Crystal	Space group	Case	Theory	Remark	Result
Rb4MgCl6	R-3c	-	a search for hops corrected in HSE06 (with a learned potential, which alone relaxed some or all structures)	-	Em(V_Cl) along the lowest-barrier path (HSE06) 0.339 eV
Sr4TmO(BO3)3(010) surface	#8	-	band alignment in G0W0 (on r2SCAN's bands)	from the mean of two faces 1.1 eV apart; a learned potential puts a cut that couldn't be used 0.37 J/m² lower; 4f levels left out	E_vac − E_VBM (G0W0, lowest-energy surface) 7.58 eV; G0W0 electron affinity of the most stable surface 0.61 eV
Ba2Si	Pnma	(001) surface	RPBE	-	RPBE-calculated oxygen adsorption energy ΔE_O* -1.50 eV
WO3	#161	-	r2SCAN meta-GGA	-	modulus of rigidity (G) 28 GPa; Young's modulus 69 GPa
ScCd8Ga7P8S8	#1	-	r2SCANh	-	magnetic moment per atom 0.00 μ_B/atom
CuSn2As3	Cc	(010) surface	r2SCAN meta-GGA	-	r²SCAN adsorption energy E_ads of molecularly adsorbed CO2 -0.16 eV
NaCSO3F3	R-3	-	r2SCAN+rVV10	-	bulk modulus B0 17 GPa
Hf2CoIn	Fm-3m	-	r2SCAN+rVV10	-	maximum magnetic moment on an individual atom 1.88 μB; net magnetization 0.00 T; spin polarization ratio at the Fermi energy (absolute value) 0.00 %; E(lowest non-FM order) − E(FM) -18 meV per magnetic atom